DFT results

| crystal | symmetry | functional | vibrational free energy at 50 K [meV per atom] | vibrational free energy at 100 K [meV per atom] | vibrational free energy at 200 K [meV per atom] | vibrational free energy at 298 K [meV per atom] | vibrational free energy at 600 K [meV per atom] | vibrational free energy at 1000 K [meV per atom] |
|---|---|---|---|---|---|---|---|---|
| Ca2NH | Fd-3m | r2SCAN | 69 | 68 | 60 | 44 | -38 | -202 |
| Nb2NiSe2S4 | C2/m | r2SCAN+rVV10 | 42 | 39 | 26 | 2 | -111 | -320 |
| spinel Er2CdS4 | - | r2SCAN | 33 | 29 | 9 | -21 | -154 | -391 |
| ErCl3 (erbium chloride) | C2/m | r2SCAN+rVV10 | 28 | 22 | -2 | -36 | -185 | -442 |
| Cu2MnSnTe2Se2 | C2 | r2SCAN+rVV10 | 23 | 17 | -8 | -45 | -202 | -469 |
| BeSnN2 | I-42d | r2SCAN | 87 | 86 | 81 | 69 | 4 | -136 |
| BaGeSe3 | Cmce | r2SCAN+rVV10 | 23 | 16 | -11 | -49 | -210 | -483 |
| GdTa3O9 (gadolinium tantalum oxide) | C2/m | r2SCAN | 68 | 67 | 58 | 41 | -45 | -214 |
| ZnVO3 | P-1 | r2SCAN+U | 69 | 68 | 59 | 44 | -38 | -203 |
| MgMn2SnO6 (magnesium manganese tin oxide) | R3 | r2SCAN+U | 68 | 67 | 61 | 47 | -32 | -191 |
| NaNd2RuO6 (sodium neodymium ruthenium oxide) | P21/c | r2SCAN | 60 | 58 | 48 | 30 | -63 | -242 |
| YAgW2O8 | C2/m | r2SCAN | 67 | 64 | 52 | 33 | -62 | -243 |